Computed values

crystal & space group & case & theory & result \\
\hline
Fr$_{2}$HfF$_{6}$ & P$\bar{3}$m1 & - & r2SCAN-L & electron effective mass m* 0.46 mₑ \\
SrPbSO$_{6}$ & P312 & with the lattice vectors of SrGeSO$_{6}$ & HSE06 hybrid DFT & calculated bandgap 4.64 eV \\